| compound | space group | theory | volume per atom [Å³ per atom] |
|---|---|---|---|
| CaLa2Se4 | No. 122 | r2SCAN+rVV10 | 26.2 |
| CdSbO2F | No. 14 | HSEsol | 18.1 |